First-principles data

- (110)-oriented indium nitride surface (F-43m, No. 216), d_slab = 7.1 Å: RPBE electron affinity 4.5 eV; vs lab value: InN (P63mc): electron affinity = 5.8 eV (approximate value)
- (110)-oriented SnHfO4 surface (I41md, No. 109), d_slab = 4.8 Å: GGA-PBE electron affinity 5.5 eV
- (010)-oriented NaLiO8Cl2 surface (Amm2, No. 38), d_slab = 3.4 Å: GGA-PBE electron affinity 2.2 eV
- (001)-oriented rock-salt barium selenide surface, d_slab = 16.4 Å: HSE06@PBE electron affinity 2.2 eV; vs lab value: BaSe (cubic, Fm-3m): electron affinity = 0.95 eV (298 K)
- YLuN2 (P4/mmm), (110) surface, 9.5 Å film: LDA electron affinity 3.4 eV
- (11-20)-oriented ordered Sn0.5Si0.5C surface (R3m, No. 160), d_slab = 8.3 Å: GGA-PBEsol electron affinity 4.7 eV
- (11-20)-oriented HgZnSeTe surface (P3m1, No. 156), d_slab = 8.6 Å: GGA-PBEsol electron affinity 4.3 eV
- gallium(III) selenide, (010) thin film, ≈12 Å thick, Se → Te substitution at the outermost Se sites: PBE0@PBE electron affinity 3.5 eV
- (010)-oriented Cd2MnS3 surface (Imm2, No. 44), d_slab = 6.0 Å: GGA-PBEsol electron affinity 4.1 eV
- (100)-oriented ferroelectric orthorhombic zirconia surface, d_slab = 13.1 Å: r²SCAN+rVV10 (remark: doubtful: the cells may differ in a second way, such as a distortion that only some of them made, so their differences needn't come from the stated change) electron affinity 3.6 eV; vs lab value: ZrO2 (phase not stated): electron affinity = 2.4 eV
- (11-20)-oriented ordered CdS0.5Se0.5 surface (P3m1, No. 156), d_slab = 8.4 Å: GGA-PBEsol electron affinity 4.3 eV
- ordered Sb2S1.5Te1.5 (Cm, No. 8), two-dimensional crystal, layer count 3: revPBE+D3 (remark: doubtful) electron affinity 5.4 eV
- (100)-oriented orthorhombic perovskite strontium zirconate surface (Pnma, No. 62), d_slab = 8.7 Å: GGA-PBEsol electron affinity 2.3 eV
- lithium gallium selenide, (11-20) thin film, film thickness ~8 Å, plane indexed on the ordered lattice, S replacing the outermost Se atoms: HSE electron affinity 4.0 eV
- CsYHgSe3 (Cmcm), (110) surface, 12.2 Å film: r²SCAN electron affinity 3.0 eV
- (010)-oriented ordered InP0.75As0.25 surface (Cm, No. 8), d_slab = 10.5 Å: r²SCAN electron affinity 3.9 eV